compound & symmetry & functional & volume [Å³/atom] \\
\hline
Al2Zn3Te6 & R3, #146 & HSEsol & 29.4 \\